Computed values

rhombohedral ordered In$_{0.4}$Ga$_{0.4}$Al$_{0.2}$N [R3m, rhombohedral]; PET-OMat-S (machine-learned potential); mean atomic volume: 10.8 Å³/atom
monoclinic In$_4$Al$_4$N$_5$P$_3$ [Pm, monoclinic]; PET-OMat-S (machine-learned potential); mean atomic volume: 16.7 Å³/atom
CdCoCr4O8 [F-43m]; PBE+U; mean atomic volume: 11.5 Å³/atom
monoclinic ordered In$_{0.25}$Ga$_{0.5}$Al$_{0.25}$P [Pm, monoclinic]; PET-OMAD-S (machine-learned potential); mean atomic volume: 21.5 Å³/atom